a-In–Ga–Zn–O with cation ratio In:Ga:Zn = 2:1:2, O atom (bonded to 2 In, 1 Ga and 1 Zn; 3.30 Å from the defect) at interstitial H (charge -1; as a hydroxyl; nearest metals Ga at 2.3 Å, In at 2.4 Å, In at 2.6 Å, Zn at 2.7 Å and In at 2.9 Å) | r²SCAN (remark: not checked against measurements; a learned potential made the glass; metals trap two of the electrons, and in HSE06 such forms are almost never as stable as charge +1; without the cell's charged background, about 0.2 eV higher per unit of positive charge; with the core hole its sign may differ) | initial-state ΔBE(O 1s) vs. the O mean in the defect-free film -0.12 eV | initial-state ΔBE(O 1s) vs. the same atom without the defect 0.13 eV
a-In–Ga–Zn–O with cation ratio In:Ga:Zn = 2:3:1, O atom (bonded to 3 Ga; 2.75 Å from the defect) at an O vacancy (charge 0; the missing O was bonded to 1 In and 2 Ga; nearest metals In at 1.4 Å, Ga at 2.0 Å, Ga at 2.5 Å, Zn at 3.5 Å and Ga at 3.5 Å) | r²SCAN (remark: not checked against measurements; a learned potential made the glass; with the core hole its sign may differ) | initial-state ΔBE(O 1s) vs. the O mean in the defect-free film -0.41 eV | initial-state ΔBE(O 1s) vs. the same atom without the defect 0.31 eV
a-In–Ga–Zn–O with cation ratio In:Ga:Zn = 10:1:1, O atom (bonded to 2 In and 1 Ga; 2.70 Å from the defect) at interstitial H (charge +1; as a hydroxyl; nearest metals In at 2.6 Å, In at 2.7 Å, In at 2.7 Å, Ga at 2.9 Å and In at 3.0 Å) | r²SCAN (remark: not checked against measurements; a learned potential made the glass; without the cell's charged background, about 0.2 eV higher per unit of positive charge; with the core hole its sign may differ) | initial-state ΔBE(O 1s) vs. the O mean in the defect-free film 0.55 eV | initial-state ΔBE(O 1s) vs. the same atom without the defect 0.05 eV
InGaZnO₄ (amorphous, quench rate = 3 K/ps), O atom (bonded to 1 In, 2 Ga and 1 Zn; 3.14 Å from the defect) at interstitial H (charge -1; as a hydroxyl; nearest metals Ga at 2.4 Å, Ga at 2.4 Å, In at 2.6 Å, In at 2.7 Å and In at 2.9 Å) | r²SCAN (remark: not checked against measurements; a learned potential made the glass; metals trap two of the electrons, and in HSE06 such forms are almost never as stable as charge +1; without the cell's charged background, about 0.2 eV higher per unit of positive charge; with the core hole its sign may differ) | initial-state ΔBE(O 1s) vs. the O mean in the defect-free film 0.13 eV | initial-state ΔBE(O 1s) vs. the same atom without the defect 0.14 eV
amorphous InGaO_x (In/Ga = 1/1), O atom (bonded to 3 In and 1 Ga; 2.94 Å from the defect) at interstitial H (charge -1; as a hydroxyl; nearest metals Ga at 2.5 Å, In at 2.6 Å, Ga at 2.8 Å, In at 3.2 Å and In at 3.3 Å) | r²SCAN (remark: not checked against measurements; a learned potential made the glass; metals trap two of the electrons, and in HSE06 such forms are almost never as stable as charge +1; without the cell's charged background, about 0.2 eV higher per unit of positive charge; with the core hole its sign may differ) | initial-state ΔBE(O 1s) vs. the O mean in the defect-free film 0.04 eV | initial-state ΔBE(O 1s) vs. the same atom without the defect 0.10 eV
amorphous InZnO_x (In/Zn = 1/3), O atom (bonded to 1 In and 3 Zn; to 1 In and 2 Zn without the defect; 2.52 Å from the defect) at interstitial H (charge -1; as H on metal; nearest metals Zn at 1.7 Å, Zn at 1.7 Å, Zn at 2.6 Å, In at 3.0 Å and Zn at 3.1 Å) | r²SCAN (remark: not checked against measurements; a learned potential made the glass; usually not the lowest form at this charge; includes a lasting rearrangement of the glass; without the cell's charged background, about 0.2 eV higher per unit of positive charge; with the core hole its sign may differ) | initial-state ΔBE(O 1s) vs. the O mean in the defect-free film 0.17 eV | initial-state ΔBE(O 1s) vs. the same atom without the defect 0.28 eV
amorphous In-Ga-Zn oxide (In:Ga:Zn = 3:1:2), O atom (bonded to 4 In; 3.61 Å from the defect) at interstitial H (charge -1; as a hydroxyl; nearest metals In at 2.4 Å, In at 2.5 Å, Ga at 2.6 Å, Zn at 2.7 Å and Zn at 2.8 Å) | r²SCAN (remark: not checked against measurements; a learned potential made the glass; metals trap two of the electrons, and in HSE06 such forms are almost never as stable as charge +1; without the cell's charged background, about 0.2 eV higher per unit of positive charge; with the core hole its sign may differ) | initial-state ΔBE(O 1s) vs. the O mean in the defect-free film 0.26 eV | initial-state ΔBE(O 1s) vs. the same atom without the defect 0.00 eV
amorphous In-Ga-Zn oxide (In:Ga:Zn = 2:1:1), O atom (bonded to 1 In, 1 Ga and 1 Zn; 3.90 Å from the defect) at an O vacancy (charge 0; the missing O was bonded to 2 In and 2 Zn; nearest metals Zn at 1.6 Å, Zn at 1.9 Å, In at 2.1 Å, In at 2.5 Å and Ga at 3.4 Å) | r²SCAN (remark: not checked against measurements; a learned potential made the glass; with the core hole its sign may differ) | initial-state ΔBE(O 1s) vs. the O mean in the defect-free film -0.22 eV | initial-state ΔBE(O 1s) vs. the same atom without the defect -0.03 eV
amorphous InZnO_x (In/Zn = 1/1), O atom (bonded to 2 In and 2 Zn; 2.85 Å from the defect) at interstitial H (charge +1; as a hydroxyl; nearest metals Zn at 2.2 Å, Zn at 2.3 Å, In at 2.4 Å, Zn at 2.8 Å and In at 2.9 Å) | r²SCAN (remark: not checked against measurements; a learned potential made the glass; without the cell's charged background, about 0.2 eV higher per unit of positive charge; with the core hole its sign may differ) | initial-state ΔBE(O 1s) vs. the O mean in the defect-free film 0.28 eV | initial-state ΔBE(O 1s) vs. the same atom without the defect 0.18 eV
a-In–Ga–Zn–O with cation ratio In:Ga:Zn = 1:3:2, O atom (bonded to 2 In and 1 Zn; 2.71 Å from the defect) at an O vacancy (charge 0; the missing O was bonded to 3 In and 1 Ga; nearest metals Ga at 1.7 Å, In at 2.2 Å, In at 2.5 Å, In at 2.6 Å and Zn at 3.1 Å) | r²SCAN (remark: not checked against measurements; a learned potential made the glass; with the core hole its sign may differ) | initial-state ΔBE(O 1s) vs. the O mean in the defect-free film -0.41 eV | initial-state ΔBE(O 1s) vs. the same atom without the defect 0.24 eV
a-In–Ga–Zn–O with cation ratio In:Ga:Zn = 4:2:3, O atom (bonded to 2 In and 1 Zn; 3.11 Å from the defect) at an O vacancy holding two H (charge 0; as two H on metals; the missing O was bonded to 4 In; nearest metals In at 2.1 Å, In at 2.2 Å, In at 2.6 Å, In at 2.6 Å and In at 3.3 Å) | r²SCAN (remark: not checked against measurements; a learned potential made the glass; with the core hole its sign may differ) | initial-state ΔBE(O 1s) vs. the O mean in the defect-free film -0.29 eV | initial-state ΔBE(O 1s) vs. the same atom without the defect 0.22 eV
a-In–Ga–Zn–O with cation ratio In:Ga:Zn = 5:1:6, O atom (bonded to 2 In and 2 Zn; 3.77 Å from the defect) at interstitial H (charge -1; as a hydroxyl; nearest metals In at 2.5 Å, In at 2.6 Å, Zn at 2.6 Å, Zn at 2.7 Å and In at 2.9 Å) | r²SCAN (remark: not checked against measurements; a learned potential made the glass; it may ionize in a larger cell; metals trap two of the electrons, and in HSE06 such forms are almost never as stable as charge +1; includes a lasting rearrangement of the glass; without the cell's charged background, about 0.2 eV higher per unit of positive charge; with the core hole its sign may differ) | initial-state ΔBE(O 1s) vs. the O mean in the defect-free film -0.38 eV | initial-state ΔBE(O 1s) vs. the same atom without the defect -0.13 eV